First-principles data

Task: estimate the r²SCAN result for CaRhBi$_{2}$(102) surface (space group #129).
Answer: surface energy 0.60 J/m²

Task: estimate the r²SCAN result for the (114) surface of HfVGe (space group I4/mmm).
Answer: surface energy 2.20 J/m²

Q: What does r²SCAN+rVV10 give for the (101) surface of Li2SrSiSe4 (space group I-42m)?
A: The surface energy is 0.63 J/m².

Task: estimate the r²SCAN result for Ti$_{3}$Zn$_{2}$N(110) surface (space group #213).
Answer: surface energy 2.10 J/m²

Q: What does r²SCAN+rVV10 give for ordered HgTe$_{0.8}$Se$_{0.2}$(11$\bar{2}$0) surface (space group #160)?
A: The surface energy is 0.25 J/m².

Task: estimate the r²SCAN result for Fe$_{2}$CoAl$_{2}$B$_{2}$(010) surface (space group #65).
Answer: surface energy 2.08 J/m²

Q: What does r²SCAN+rVV10 give for the (111) surface of BaSiTe3 (space group P-1)?
A: The surface energy is 0.30 J/m².

Q: What does r²SCAN give for thortveitite-type yttrium disilicate(20$\bar{1}$) surface?
A: The surface energy is 1.24 J/m².

Task: estimate the r²SCAN result for chalcopyrite ZnGeSb$_{2}$(111) surface (remark: may be polar).
Answer: surface energy 0.63 J/m²

Q: What does r²SCAN give for Sr$_{2}$NiNbO$_{6}$(110) surface (space group #87)?
A: The surface energy is 1.35 J/m².

Task: estimate the r²SCAN result for ordered Na$_{0.8}$Li$_{0.2}$F(011) surface (space group #71).
Answer: surface energy 0.47 J/m²

Q: What does r²SCAN give for Th$_{2}$Tc$_{2}$C$_{3}$(31$\bar{1}$) surface (space group #12)?
A: The surface energy is 1.31 J/m².

Task: estimate the r²SCAN result for LiTiO$_{2}$(001) surface (space group #141).
Answer: surface energy 0.99 J/m²

Task: estimate the r²SCAN result for the (211) surface of Sc4IrGa12 (space group Im-3m).
Answer: surface energy 1.23 J/m²

Task: estimate the r²SCAN result for La$_{3}$SnSi(010) surface (space group #65).
Answer: surface energy 0.95 J/m²

Q: What does r²SCAN give for the (010) surface plane of orthorhombic calcium ferrate(IV)?
A: The surface energy is 1.21 J/m².